DFT results

Within GGA-PBEsol, Hg6SeTe5 in P3m1 (+1.2% shear strain between [1-100] and [0001]) is found to have a mean distance to the closest neighbouring atom of 2.780 Å, a shortest Hg nearest-neighbour distance of 2.665 Å and a maximum first-shell bond length around mercury of 2.833 Å.

MoO₄W in P4̄2₁m (cell parameters taken from WHfO₄) was studied in GGA-PBE, where its mean distance to the closest neighbouring atom equals 2.019 Å and its ⟨d_NN⟩ (Mo site, 6-fold coordination) equals 2.127 Å.

ScSb in Fm-3m (on the lattice of ScAs) was studied in GGA-PBE, where its mean distance to the closest neighbouring atom equals 2.745 Å and its ⟨d_NN⟩ (Sb site, 6-fold coordination) equals 2.745 Å.

Within PBE+D3(BJ), WMo3S8 in Pmm2 (+5.4% shear strain between [100] and [010]) is found to have a mean distance to the closest neighbouring atom of 2.398 Å, a shortest W nearest-neighbour distance of 2.398 Å and a maximum first-shell bond length around tungsten of 2.407 Å.

Within PBE+D3(BJ), Mo₃S₈V in P6̄m2 (-4.5% equibiaxial strain in (0001), other strain components zero) is found to have a mean distance to the closest neighbouring atom of 2.353 Å, a shortest V nearest-neighbour distance of 2.303 Å and a maximum first-shell bond length around vanadium of 2.303 Å.

O₆ScY₃ in P3m1 (cell parameters taken from La₃ScO₆) was studied in GGA-PBEsol, where its mean distance to the closest neighbouring atom equals 2.282 Å and its average Y-site bond length (first coordination sphere) equals 2.397 Å.

Bi3SbTe6 in R3m (-2.4% biaxial strain in the (0001) plane, other dimensions held) was studied in PBE+D3(BJ), where its mean distance to the closest neighbouring atom equals 3.052 Å, its shortest Te nearest-neighbour distance equals 2.986 Å and its maximum first-shell bond length around tellurium equals 3.200 Å.

pyrite-type NiS₂ in Pa3̄ (+2% equibiaxial strain in (001), other strain components zero) was studied in GGA-PBEsol, where its mean distance to the closest neighbouring atom equals 2.167 Å, its shortest Ni nearest-neighbour distance equals 2.322 Å and its maximum first-shell bond length around nickel equals 2.372 Å.

Within r2SCAN meta-GGA, O₈SiSnZn₄ in F4̄3m (under +3.6% shear between [110] and [001]) is found to have a mean distance to the closest neighbouring atom of 1.875 Å, a shortest O nearest-neighbour distance of 1.677 Å and a maximum first-shell bond length around oxygen of 2.045 Å.

Within GGA-PBEsol, HfO₈SiTi₂ in Pmm2 (cell parameters taken from HfTi₂GeO₈) is found to have a mean distance to the closest neighbouring atom of 1.902 Å and a ⟨d_NN⟩ (Si site, 6-fold coordination) of 1.861 Å.

O₈Sn₅Zn₃ in P4mm (cell parameters taken from Cd₃Sn₅O₈) was studied in PBE+D3(BJ), where its mean distance to the closest neighbouring atom equals 2.186 Å and its ⟨d_NN⟩ (Zn site, 4-fold coordination) equals 2.050 Å.

Fe₅Ni in Cmmm (under +6.75% shear between [100] and [010]) was studied in GGA-PBE, where its mean distance to the closest neighbouring atom equals 2.466 Å, its shortest Fe nearest-neighbour distance equals 2.462 Å and its maximum first-shell bond length around iron equals 2.487 Å.